Calculated properties

Formula & Space group & Functional & Elastic Debye temperature [K] \\
\hline
ordered Mo₀.₇₅W₀.₂₅Se₃ & P1̄ & GGA-PBEsol & 311.7 \\
W₂B₃ & Imm2 & HSE06 & 664.5 \\
Ba₂MgCu & R3m & GGA-PBEsol & 102.2 \\
Au₂CaSiS₄ & Pmn2₁ & GGA-PBEsol & 182.8 \\
Ga2SiSe & I-42d & LDA & 328.0 \\
AlB₂P₂As & Imm2 & GGA-PBEsol & 641.4 \\
Zr₃N₄ & C2/m & GGA-PBEsol & 619.0 \\
K₃H₂F & I4/mmm & GGA-PBEsol & 319.9 \\
Ta2CrCo3 & R-3m & HSE06 & 460.6 \\
PtNiCu2Al4 & Pmmm & GGA-PBEsol & 402.3 \\
RaNaSF & P4/nmm & HISS & 235.0 \\
Ge3C & P-3m1 & r²SCAN & 412.5 \\
ScInAuAl & Pmmm & HSE06 & 307.6 \\
Al5As3Sb2 & Imm2 & PET-MAD-S 1.6 (machine-learned potential) & 333.4 \\
Ca₂AuAg & P4/mmm & BLYP & 215.1 \\
MgB₂GeO₆ & R3̄ & GGA-PBEsol & 795.2 \\
WRuPtNi & I-4m2 & GGA-PBEsol & 407.0 \\
NbRu₂Cu & P4/mmm & HSE06 & 444.7 \\
NiCdGa & Amm2 & GGA-PBEsol & 308.4 \\
ScIrPtSn & I-4m2 & GGA-PBEsol & 301.4 \\
Be₃Cd₅S₈ & R3m & GGA-PBEsol & 279.3 \\
Cd₂AlAsN₄ & Pmn2₁ & PET-OMat-S (machine-learned potential) & 452.1 \\
Na₂TlPBr₆ & R3̄ & GGA-PBEsol & 142.9 \\
Nb₂Ni & I4/mcm & GGA-PBEsol & 366.8 \\